First-principles data

We ran r2SCAN on Cu (No. 225) (under a constant hydrostatic pressure of 4 GPa, in tension along [100], other stresses relaxed, stress and strain counted from the hydrostatic state) (remark: past the first instability in r2SCAN) and found that its ΔV/V_0 at 10% tensile strain is 2.8 %, its ΔV/V_0 at 12.5% tensile strain is 3.9 %, its ΔV/V_0 at 15% tensile strain is 5.2 %, its ΔV/V_0 at 17.5% tensile strain is 6.6 %, its ΔV/V_0 at 20% tensile strain is 8.0 % and its ΔV/V_0 at 22.5% tensile strain is 9.5 %.
When an O vacancy near the interface of amorphous HfO2 on amorphous InGaZnO4 (6.5 Å into the amorphous InGaZnO4 from interface 2, at a site bonded to 1 Ga + 1 In + 1 Zn) is calculated with HSE06 (remark: one site in one model), the M_tot (spin) for charge state +1 is 1 μ_B, the shortest distance between neighboring atoms across the vacancy, Ga-Zn, charge state +1 is 3.58 Å and the largest Hirshfeld-projected spin on any one atom, an Ga atom, charge state +1 is 0.46 μ_B.
We ran transition-state theory on ωB97M-V//r2SCAN+rVV10 on the reaction [C4H10O3P]H* + MoO2Cl2 → [C4H10O3P]MoO2Cl* + HCl at a full inhibitor layer of butylphosphonic acid (bound by BuPO3H2 + OH* → PC4H10O3* + H2O; 4.5 per nm²) on hydroxylated monoclinic ZrO2(-111) facet bearing 4.5 bridging OH groups per square nanometer (1.33 nm² cell, gas at 10 Pa) (remark: not checked against measurements; a chelated product may be lower; an unconfirmed saddle; the reference layer relaxed to a lower form; with estimated vibrations) and found that its log10 of the reverse rate constant in s⁻¹ at 400 °C is 8.3.
We ran r2SCAN on the WC-type WC (32-51) twin boundary (remark: not checked against measurements; a lower structure may exist) and found that its ideal fracture energy referenced to plain, relaxed crystal surfaces is 4.33 J m⁻².
When the three-layer (111) twin lamella in CdTe (No. 216) (both faces together) is calculated with HSE06 on r2SCAN geometries, the electron potential-energy step across the fault, towards the cation face is 0.017 eV.
When an F atom (bonded to 3 Ru of the surface; one of 3 alike) of reacted SF6 (split into F3S (on Ru) and 3 × F (on Ru)) on uncovered (0001) face of ruthenium (coverage 0.99 per nm²) is calculated with r2SCAN ΔSCF on r2SCAN+rVV10 geometries (remark: not checked against measurements; other products may be lower), the F 1s binding energy shift relative to F bonded to S in gas-phase SF6 (work function of the adsorbate-free surface added) is -6.69 eV, the initial-state contribution to the F 1s core-level shift relative to F bonded to S in gas-phase SF6, with the work function of the adsorbate-free surface added is -2.14 eV and the electronic relaxation part of the work-function-corrected fluorine 1s XPS shift vs. F attached to S in SF6 vapour (Φ of the adsorbate-free surface added) is -4.55 eV.
We ran ωB97M-V//r2SCAN+rVV10 on the reaction O-AlMe(OiPr)* + H2O + H2O → O-Al(OH)(OiPr)* + CH4 + H2O (co-reactant's ligand exchange; following O-H* + AlMe2(OiPr) → O-AlMe(OiPr)* + CH4; the grafted Al is bonded to one O and one OH of the surface) on α-cristobalite SiO2(101) with 4.9 single Si-OH groups per nm² (1.63 nm² cell) (remark: r2SCAN+rVV10 missed its lab check on barriers) and found that its surface reaction barrier from the adsorbed reactant, E_act is 1.29 eV, its apparent activation energy (TS relative to the separated reactants) is -0.23 eV and its ΔE‡_rev (adsorbed products) is 1.84 eV.
We ran r2SCAN-D4/SMD//B3LYP-D4 on the attack of HCl(aq) that breaks the Si–N bond of Si(OH)3-NH2 (a cluster representing silicon nitride) (3 further explicit waters, etchant at 1 mol/L, its parts already together, an alternative to the lowest path found, direct path with no adduct) (remark: this method missed its lab check; ωB97M-V's Si-N barriers are far below those from measured etch rates) and found that its effective activation Gibbs energy at 25 °C (maximum rise above the lowest preceding minimum, reactants included) is 59.1 kJ mol⁻¹.
We ran LAK + Boltzmann transport with a constant mean free path on SrPd3O4 (No. 223) (r2SCAN structure) (remark: the same calculation in r2SCAN missed its lab check; it has a gap, or nearly one, in some functional, so may be no metal) and found that its n_H(295 K) from the magnitude of the mean Hall coefficient is 0.270 ×10²² cm⁻³ and its ratio of Hall mobility to mean free path (in nm) at 295 K is 1.73 cm²/(V s).
We ran r2SCAN on Cl solute at the Σ9(221)[1-10] STGB in fcc Rh (substituting on the most compressed Rh site, one solute atom per 0.87 nm²) (remark: this method missed its lab check) and found that its impurity segregation energy with respect to the substitutional position in bulk Rh (negative = attractive) is -0.14 eV.
When the Zn_i defect in bixbyite Y2O3 (with the pure elements as reservoirs) is calculated with r2SCAN with HSE06 band edges (remark: a lower state may be missing; not checked against measurements), the energy of defect formation with the Fermi level at the gap centre is 1.80 eV and the favoured charge state with the Fermi energy at the middle of the band gap is 2 e.
We ran HSE06 on the Co_Ga defect in wurtzite GaN (charge -1, spin 3/2, about C3v symmetry, nucleus: N with 3 Ga at 1.91 Å and 1 Co at 2.03 Å, 2.03 Å from the atom with the most spin, mean of 4 alike) and found that its PAW-sphere p spin population of the atom is 0.031 electrons.